DD-PBE0 on HSE06 geometries predicts that Sb on Sn's site next to a vacancy of Sn in rutile SnO2 (P42/mnm) (charge -2, spin 1/2, about C1 symmetry) (remark: not fully relaxed) has a sum of O atomic spin populations of 1.01 electrons, a sum of Sb atomic spin populations of 0.00 electrons and a sum of Sn atomic spin populations of -0.01 electrons.
r2SCAN with a full core hole gives an O atom (neighbours Zn at 1.89 Å (which has 4 O), Zn at 1.97 Å (4 O), In at 2.35 Å (6 O), In at 2.40 Å (6 O)) in In-Ga-Zn oxide (amorphous, 3:1:2 metal atomic ratio) (quenched structure 7, no defects, broadening of 1 eV, energy axis shifted so the ZnO peak matches experiment) (remark: such values missed their lab check; a learned potential made the glass) an O K-edge absorption onset at a cross section of 0.25 Mb of 531.25 eV, a centroid energy of the O K-edge absorption spectrum between 528 and 548 eV of 538.29 eV, a photon energy of the 1st of 2 absorption maxima at the oxygen K edge of 533.5 eV and an O K-edge NEXAFS peak energy (2nd peak out of 2) of 537.4 eV.